Simulation summary

At the DFT-HSE06 level, Al1 As2 In3 Sb2 (C2) (under 0.5 GPa pressure) shows a mean atomic volume of 29.8 Å³ per atom.
According to DFT-r2SCAN, C4 Hf1 Si1 Ti2 (P3m1) (remark: doubtful: two programs disagree under PBEsol) has a direction-averaged hole mass m_h (harmonic mean) of 1.180 m₀.
According to DFT-PBEsol, N4 Ti1 W3 (Pm) has a mean atomic volume of 11.3 Å³ per atom.
According to DFT-PBEsol, Fe1 Ru1 Si8 (Cmmm) has a ΔH_f of -0.24 eV atom⁻¹.